First-principles data

Calculations on Zr₈C₃N₄ (R-3m) with isotropic Eliashberg theory in r2SCAN yield a superconducting temperature by isotropic Eliashberg theory in r2SCAN of 0.0 K.
Calculations on Ag2MgGeS4 (Pc) (bands: hse06, direction: fastest, kelvin: 300, field: 100, length: 50) with ensemble Monte Carlo (on r2SCAN's valleys corrected by HSE06) yield a mean velocity of electrons over their first 50 nm at 100 kV/cm of 1.86 10⁷ cm/s and an electron mobility along the field by Monte Carlo of 370 cm²/(V s).
With r²SCAN, we obtain for GaAl2P3 (P3m1) a volume of 20.4 Å³ per atom.
With HSE06, on the structure from r2SCAN, we obtain for Zn₂MnPd₂O₈ (C2/m) an electronic permittivity of 6.33.
With r²SCAN, we obtain for Li2GeO3 (C2/c) a bulk modulus of 127 GPa.
With r²SCAN, we obtain for YHf₂Ga₉ (P4/mmm) a density of 8.48 g/cm³, an energy above competing phases of 43 meV/atom, a cohesive energy of 3.96 eV/atom and a states at Fermi level of 0.30 per eV per atom.
Calculations on Cu2ZnSiTeSe3 (Cm) with r2SCAN+rVV10 with independent particles and HSE06's gap, where absorption reaches 1 per μm yield a photon energy at which absorption reaches 1 per μm of 1.52 eV.
Calculations on tetragonal zirconium trialuminide with r²SCAN yield a shear modulus of 91 GPa and a Young's modulus of 214 GPa. In the lab, ZrAl3 (I4/mmm) shows a Young's modulus of 196 GPa (tetragonal).